{"compound": "zinc-blende GaAs", "space_group": "No. 216", "system": "interstitial tantalum, charge +2, spin 3/2, about Td symmetry, nucleus: As with 4 Ga at 2.45 to 2.46 Å, 6.34 Å from the atom with the most spin, mean of 24 alike", "method": "PBEsol on HSE06 geometries", "quadrupole coupling constant e²qQ/h of ⁷⁵As [MHz]": 6.62, "spin density integrated over the atom's Voronoi cell [electrons]": 0.005}